DFT results

With r2SCAN and HSE06, we obtain for Gd2Ge2O7 (P1, No. 1) (remark: signs depend on the cell's orientation) a piezoelectric coefficient d21 of 0.0 pC/N, a piezoelectric coefficient d22 of -3.6 pC/N, a piezoelectric coefficient d23 of 4.4 pC/N, a piezoelectric coefficient d24 of -2.5 pC/N, a piezoelectric coefficient d25 of -1.1 pC/N and a piezoelectric coefficient d26 of 5.6 pC/N.
Calculations on AgInSeS (Cc, No. 9) with r2SCAN+rVV10 and r2SCAN (remark: signs depend on the cell's orientation) yield a piezoelectric coefficient d31 of -4.5 pC/N, a piezoelectric coefficient d32 of 5.4 pC/N, a piezoelectric coefficient d33 of 1.4 pC/N and a piezoelectric coefficient d35 of 3.1 pC/N.
Calculations on Hg3BeS4 (I-42m) with r2SCAN meta-GGA (remark: signs depend on the cell's orientation) yield a piezoelectric coefficient d14 of -24.9 pC/N and a piezoelectric coefficient d36 of -7.3 pC/N.
Calculations on SrTi2O5 (C2, No. 5) with r2SCAN meta-GGA (remark: signs depend on the cell's orientation) yield a piezoelectric coefficient d34 of 5.5 pC/N and a piezoelectric coefficient d36 of 3.0 pC/N.
Calculations on Cu2MgIn2S5 (Cm) with r2SCAN meta-GGA (remark: signs depend on the cell's orientation) yield a piezoelectric coefficient d31 of 2.5 pC/N, a piezoelectric coefficient d32 of -2.5 pC/N, a piezoelectric coefficient d33 of 0.0 pC/N and a piezoelectric coefficient d35 of 1.6 pC/N.
Calculations on BiNi2FeO6 (R3, No. 146) with r2SCAN+U and HSE06 (remark: signs depend on the cell's orientation) yield a piezoelectric coefficient d11 of 0.5 pC/N, a piezoelectric coefficient d14 of -0.2 pC/N, a piezoelectric coefficient d15 of -5.9 pC/N, a piezoelectric coefficient d22 of -1.6 pC/N, a piezoelectric coefficient d31 of -0.2 pC/N and a piezoelectric coefficient d33 of 1.6 pC/N.
Calculations on Na2CdGe2S6 (Cc, No. 9) with r2SCAN meta-GGA (remark: signs depend on the cell's orientation) yield a piezoelectric coefficient d31 of 5.9 pC/N, a piezoelectric coefficient d32 of -5.3 pC/N, a piezoelectric coefficient d33 of 0.6 pC/N and a piezoelectric coefficient d35 of 27.1 pC/N.
Calculations on Ta12MoO33 (C2, No. 5) with r2SCAN meta-GGA (remark: signs depend on the cell's orientation) yield a piezoelectric coefficient d14 of -0.5 pC/N, a piezoelectric coefficient d16 of -0.2 pC/N, a piezoelectric coefficient d21 of -0.2 pC/N, a piezoelectric coefficient d22 of 0.0 pC/N, a piezoelectric coefficient d23 of 0.2 pC/N and a piezoelectric coefficient d25 of -0.1 pC/N.
With r2SCAN meta-GGA, we obtain for SrTiGe2O7 (C2) (remark: signs depend on the cell's orientation) a piezoelectric coefficient d14 of 5.6 pC/N, a piezoelectric coefficient d16 of 5.8 pC/N, a piezoelectric coefficient d21 of 1.1 pC/N, a piezoelectric coefficient d22 of -4.3 pC/N, a piezoelectric coefficient d23 of -2.8 pC/N and a piezoelectric coefficient d25 of 0.7 pC/N.
With r2SCAN+rVV10 and r2SCAN, we obtain for MgBe2Te3 (Cc, No. 9) (remark: signs depend on the cell's orientation) a piezoelectric coefficient d31 of -0.3 pC/N, a piezoelectric coefficient d32 of -0.5 pC/N, a piezoelectric coefficient d33 of 0.3 pC/N and a piezoelectric coefficient d35 of -1.0 pC/N.
Calculations on Rb2Te2 (P-62m, No. 189) with r2SCAN+rVV10 and r2SCAN (remark: signs depend on the cell's orientation) yield a piezoelectric coefficient d11 of -1.6 pC/N.
With r2SCAN meta-GGA, we obtain for ordered Cd0.5Zn0.5S (Pmc2_1, No. 26) (remark: signs depend on the cell's orientation) a piezoelectric coefficient d15 of -8.6 pC/N, a piezoelectric coefficient d24 of -7.9 pC/N, a piezoelectric coefficient d31 of -2.4 pC/N, a piezoelectric coefficient d32 of -3.2 pC/N and a piezoelectric coefficient d33 of 4.9 pC/N.
With r2SCAN meta-GGA, we obtain for ordered Ga0.25Al0.75N (Cm, No. 8) (remark: signs depend on the cell's orientation) a piezoelectric coefficient d11 of 1.9 pC/N, a piezoelectric coefficient d12 of -1.5 pC/N, a piezoelectric coefficient d13 of 0.1 pC/N, a piezoelectric coefficient d15 of 5.0 pC/N, a piezoelectric coefficient d24 of -1.5 pC/N and a piezoelectric coefficient d26 of -2.4 pC/N.
Calculations on Mg2ScPN4 (Pmn21) with r2SCAN meta-GGA (remark: signs depend on the cell's orientation) yield a piezoelectric coefficient d15 of -2.9 pC/N, a piezoelectric coefficient d24 of -4.8 pC/N, a piezoelectric coefficient d31 of -8.8 pC/N, a piezoelectric coefficient d32 of -4.3 pC/N and a piezoelectric coefficient d33 of 16.9 pC/N.
Calculations on half-Heusler LuNiSb (F-43m) with r2SCAN meta-GGA (remark: signs depend on the cell's orientation) yield a piezoelectric coefficient d14 of 5.2 pC/N.
Calculations on ordered In0.5Ga1.5O3 (Cm, No. 8) with r2SCAN meta-GGA (remark: signs depend on the cell's orientation) yield a piezoelectric coefficient d11 of -5.7 pC/N, a piezoelectric coefficient d12 of -10.4 pC/N, a piezoelectric coefficient d13 of -0.7 pC/N, a piezoelectric coefficient d15 of 12.4 pC/N, a piezoelectric coefficient d24 of 41.2 pC/N and a piezoelectric coefficient d26 of -5.4 pC/N.
Calculations on MgHfIrAl (F-43m, No. 216) with r2SCAN meta-GGA (remark: signs depend on the cell's orientation) yield a piezoelectric coefficient d14 of 10.6 pC/N.
Calculations on Ba3Ge6O9N4 (P3) with r2SCAN meta-GGA (remark: signs depend on the cell's orientation) yield a piezoelectric coefficient d11 of 0.4 pC/N, a piezoelectric coefficient d14 of 1.7 pC/N, a piezoelectric coefficient d15 of 6.5 pC/N, a piezoelectric coefficient d22 of 0.6 pC/N, a piezoelectric coefficient d31 of 1.8 pC/N and a piezoelectric coefficient d33 of -4.0 pC/N.
Calculations on CdZn3Se4 (Amm2) with r2SCAN+rVV10 and r2SCAN (remark: signs depend on the cell's orientation) yield a piezoelectric coefficient d15 of -3.3 pC/N, a piezoelectric coefficient d24 of 2.8 pC/N, a piezoelectric coefficient d31 of -1.0 pC/N, a piezoelectric coefficient d32 of 1.4 pC/N and a piezoelectric coefficient d33 of -0.6 pC/N.
With r2SCAN meta-GGA, we obtain for Er2Be2GeO7 (P-42_1m, No. 113) (remark: signs depend on the cell's orientation) a piezoelectric coefficient d14 of 3.7 pC/N and a piezoelectric coefficient d36 of 1.9 pC/N.
Calculations on Ba4As2S (I-42d, No. 122) with r2SCAN+rVV10 and r2SCAN (remark: signs depend on the cell's orientation) yield a piezoelectric coefficient d14 of 0.6 pC/N and a piezoelectric coefficient d36 of 15.7 pC/N.
With r2SCAN meta-GGA, we obtain for BaSrAg2Se2F2 (P4mm, No. 99) (remark: signs depend on the cell's orientation) a piezoelectric coefficient d15 of -5.1 pC/N, a piezoelectric coefficient d31 of -2.1 pC/N and a piezoelectric coefficient d33 of 2.9 pC/N.
Calculations on BaSeS2 (P-42_1m, No. 113) with r2SCAN+rVV10 and r2SCAN (remark: signs depend on the cell's orientation) yield a piezoelectric coefficient d14 of -4.4 pC/N and a piezoelectric coefficient d36 of -7.5 pC/N.
Calculations on KLaSiSe4 (P2_1, No. 4) with r2SCAN+rVV10 and r2SCAN (remark: signs depend on the cell's orientation) yield a piezoelectric coefficient d14 of -0.3 pC/N, a piezoelectric coefficient d16 of -1.9 pC/N, a piezoelectric coefficient d21 of -0.2 pC/N, a piezoelectric coefficient d22 of 16.2 pC/N, a piezoelectric coefficient d23 of -6.0 pC/N and a piezoelectric coefficient d25 of -1.7 pC/N.
Calculations on InSnVF6 (P1, No. 1) with r2SCAN+U+rVV10 and HSE06 (remark: signs depend on the cell's orientation) yield a piezoelectric coefficient d31 of 6.1 pC/N, a piezoelectric coefficient d32 of -4.6 pC/N, a piezoelectric coefficient d33 of -2.4 pC/N, a piezoelectric coefficient d34 of -0.9 pC/N, a piezoelectric coefficient d35 of 16.9 pC/N and a piezoelectric coefficient d36 of 3.1 pC/N.
Calculations on ordered Hg0.5Zn0.5Te (Pmc2_1, No. 26) with r2SCAN+rVV10 and r2SCAN (remark: signs depend on the cell's orientation) yield a piezoelectric coefficient d15 of -4.6 pC/N, a piezoelectric coefficient d24 of -3.5 pC/N, a piezoelectric coefficient d31 of -1.9 pC/N, a piezoelectric coefficient d32 of -0.9 pC/N and a piezoelectric coefficient d33 of 1.3 pC/N.
With r2SCAN+rVV10 and r2SCAN, we obtain for ZnIn2Te3Se (P1, No. 1) (remark: signs depend on the cell's orientation) a piezoelectric coefficient d31 of -2.4 pC/N, a piezoelectric coefficient d32 of 1.0 pC/N, a piezoelectric coefficient d33 of 1.0 pC/N, a piezoelectric coefficient d34 of -0.6 pC/N, a piezoelectric coefficient d35 of -0.4 pC/N and a piezoelectric coefficient d36 of -6.0 pC/N.
Calculations on ZnGa2Te3Se (P1) with r2SCAN+rVV10 and r2SCAN (remark: signs depend on the cell's orientation) yield a piezoelectric coefficient d11 of -0.7 pC/N, a piezoelectric coefficient d12 of 0.3 pC/N, a piezoelectric coefficient d13 of 0.2 pC/N, a piezoelectric coefficient d14 of -1.4 pC/N, a piezoelectric coefficient d15 of -2.1 pC/N and a piezoelectric coefficient d16 of 0.1 pC/N.
With r2SCAN meta-GGA, we obtain for La3Y5O12 (P1) (remark: signs depend on the cell's orientation) a piezoelectric coefficient d21 of -0.1 pC/N, a piezoelectric coefficient d22 of -0.4 pC/N, a piezoelectric coefficient d23 of 0.7 pC/N, a piezoelectric coefficient d24 of 0.2 pC/N, a piezoelectric coefficient d25 of 0.3 pC/N and a piezoelectric coefficient d26 of 0.9 pC/N.
With r2SCAN+U and HSE06, we obtain for CoTiV4O12 (C2) (remark: signs depend on the cell's orientation) a piezoelectric coefficient d34 of 4.4 pC/N and a piezoelectric coefficient d36 of 3.9 pC/N.
Calculations on Zn3BeTe4 (I-42m, No. 121) with r2SCAN+rVV10 and r2SCAN (remark: signs depend on the cell's orientation) yield a piezoelectric coefficient d14 of 1.9 pC/N and a piezoelectric coefficient d36 of 2.2 pC/N.
With r2SCAN+rVV10 and r2SCAN, we obtain for InS (P-6m2) (remark: signs depend on the cell's orientation) a piezoelectric coefficient d22 of -0.2 pC/N.